Computed values

| Compound | Space group | System | Theory | Density of states within about 0.2 eV of the Fermi energy [states/eV per atom] | Near-EF spin polarization [%] | Maximum spin magnetic moment on a single atom [μ_B] | Strain-induced change in total energy [meV per atom] | Uniaxial stress (tension positive) [GPa] |
|---|---|---|---|---|---|---|---|---|
| CrPtS4 | No. 10 | uniaxially strained by +1.5% along [001], zero transverse strain | rev-vdW-DF2 | 0.433 | 43.37 | 2.505 | 1.472 | 1.993 |